HgS2Zn, film with its surfaces parallel to the (110) planes, about 8 Å thick (on the ordered crystal's own axes), with Se for the outermost S by vdW-DF2 -> ionisation energy 5.97 eV
tetragonal CdNa2O4Ti(100) surface (I-4), 12.7 Å film by DFT-LDA -> ionisation energy 6.18 eV
Sr2MgBi2 (Cmc21), (110) surface, 9.4 Å film by r2SCAN+D3(BJ)-ATM -> ionisation energy 3.12 eV
monoclinic Hf5S6Se4 (C2/m), isolated sheet, 1 layer by rVV10 -> ionisation energy 6.04 eV
monoclinic SbSe2 (C2/m), isolated sheet, 2 layers by rev-vdW-DF2 -> ionisation energy 5.23 eV
monoclinic ClO2SbSr(010) surface (P2_1/m), 6.2 Å film by SCAN+rVV10 -> ionisation energy 5.52 eV
Cu2O (P43212), (100) surface, 3.7 Å film by HSE06 hybrid DFT (remark: doubtful: a label or description may not fit the structure that was computed) -> ionisation energy 6.05 eV [experiment: Cu2O (Pn-3m): ionisation energy 5.15 eV (photoemission threshold)]
orthorhombic Ba2CdP2(110) surface (Cmc2_1), 12.9 Å film by DFT-LDA -> ionisation energy 2.81 eV
trigonal LiNaTe2Zn(11-20) surface (P3m1), 11.0 Å film by DFT-LDA -> ionisation energy 5.10 eV
YHBrI, neutral Br vacancy in a sheet, 36-atom cell by DFT-LDA (remark: doubtful) -> ionisation energy 4.21 eV
orthorhombic As4Ga4InSb(010) surface (Imm2), 8.3 Å film by r2SCAN meta-GGA -> ionisation energy 4.85 eV
tetragonal BaN2Zr(100) surface (P4/nmm), 10.3 Å film by DFT (PBEsol) -> ionisation energy 2.76 eV
tetragonal Na2RbSe4Ta(100) surface (I-42m), 15.1 Å film by r2SCAN meta-GGA -> ionisation energy 6.05 eV
Lu2ZrO5 (Cmcm), (001) surface, 10.7 Å film by HSE06 hybrid DFT -> ionisation energy 5.55 eV
GaS (C2/m), sheet, 1 layer by DFT-LDA -> ionisation energy 6.16 eV [experiment: GaS (P63/mmc): ionisation energy 6.5 eV]
AlHSiSr, film with its surfaces parallel to the (11-20) planes, about 8 Å thick, with F for the outermost H by DFT (PBEsol) -> ionisation energy 4.11 eV
tetragonal CaMgSb(100) surface (I4/mmm), 4.4 Å film by DFT-LDA -> ionisation energy 3.01 eV
orthorhombic Al3GaInP5(010) surface (Imm2), 7.8 Å film by HSE06 hybrid DFT -> ionisation energy 5.94 eV
tetragonal BrCl5Cs2Os(100) surface (I4mm), 7.3 Å film by HSE12s -> ionisation energy 6.46 eV
tetragonal C2CuNa(110) surface (P4/mmm), 7.9 Å film by r2SCAN meta-GGA -> ionisation energy 5.17 eV
monoclinic K2RbSb3Sn(010) surface (Cm), 8.6 Å film by HISS+SOC -> ionisation energy 3.63 eV
monoclinic Ca3N2(100) surface (C2/m), 12.1 Å film by r2SCAN meta-GGA -> ionisation energy 2.60 eV
monoclinic GeI4Pb (C2/m), isolated sheet, 1 layer by rVV10 -> ionisation energy 6.27 eV
orthorhombic As2GaIn(110) surface (Pmc2_1), 10.7 Å film by r2SCAN meta-GGA -> ionisation energy 5.11 eV
rhombohedral Cl6NbRb(11-20) surface (R-3m), 9.6 Å film by DFT (PBEsol) -> ionisation energy 7.33 eV
monoclinic AlCl6In (C2), isolated sheet, 1 layer by rVV10 -> ionisation energy 8.04 eV
tetragonal AlSb(100) surface (P4_2/mnm), 18.7 Å film by DFT (PBEsol) -> ionisation energy 5.13 eV [experiment: AlSb (phase not stated): ionisation energy 5.22 eV (photothreshold)]
Hf2ZrTiSe8 (P2/m), sheet, 1 layer by r2SCAN+D3(BJ) -> ionisation energy 5.76 eV
monoclinic HgPb2S3(100) surface (C2/m), 6.0 Å film by r2SCAN+SOC -> ionisation energy 4.66 eV
α-Rb2Te(001) surface (Pnma), 10.9 Å film by HSE12s+SOC -> ionisation energy 3.40 eV [experiment: Rb2Te (phase not stated): ionisation energy 3.7 eV (photoemission threshold)]
HgBiAs, (11-20) film, about 8 Å thick by HSE06 hybrid DFT (remark: doubtful: this k-mesh is coarse for a metal) -> ionisation energy 4.57 eV
monoclinic NbO4Y(010) surface (P2/c), 10.8 Å film by r2SCAN+D3(BJ) -> ionisation energy 7.34 eV